Simulation summary

Task: estimate the SG4 result for calcium scandium oxide (Ca3Sc2O6) in #139.
Answer: calculated smallest direct gap 2.873 eV

Q: What does r2SCAN+D4 give for C3H6N8 in P-1 (-1% biaxial strain in the (001) plane)?
A: The calculated smallest direct gap is 4.335 eV.

Task: estimate the GW (G0W0@r2SCAN) result for cesium potassium silver antimonide (Cs3K2AgSb2) in #166.
Answer: calculated smallest direct gap 2.253 eV

Q: What does ωB97X give for Ba3 O1 P2 Zn1 in #123?
A: The calculated smallest direct gap is 5.705 eV.